Computed values

Compound & Space group & Case & Theory & Result \\
\hline
α-TiO & - & (20$\bar{1}$) slab & DFT (r2SCAN) & surface energy 1.4 J/m2 \\
Sc$_2$Fe$_3$Co & P4$_3$32, cubic & - & DFT (r2SCAN) & density 6.05 g/cm³; energy above competing phases -18 meV/atom; cohesive energy 4.71 eV/atom; states at Fermi level 0.35 per eV per atom \\